Calculated properties

| compound | case | theory | remark | quadrupole coupling C_Q of ¹⁷O [MHz] |
|---|---|---|---|---|
| amorphous InGaZnO4 of low density (5.53 g/cm³) | O atom (bonded to 2 In, 1 Ga and 1 Zn at 1.84 to 2.65 Å), defect-free, quenched sample 6 | r2SCAN with semicore states | such values missed their lab check; a learned potential made the glass | 2.09 |
| amorphous In-Zn oxide (In:Zn = 1:3) | O atom (bonded to 4 Zn; 2.87 Å from the defect) at interstitial H (charge +1; as a hydroxyl; nearest metals Zn at 2.3 Å, Zn at 2.4 Å, Zn at 2.5 Å, Zn at 2.6 Å and Zn at 2.7 Å) | HSE06 on r2SCAN geometries | such values missed their lab check; a learned potential made the glass | 1.49 |